Simulation summary

When diffusion of the O interstitial or interstitialcy along the (10-13) twin boundary in WC-type TaN is calculated with r2SCAN (remark: not checked against measurements), the defect segregation energy, E_seg, from the TaN bulk to the boundary (negative for attraction) is -3.28 eV.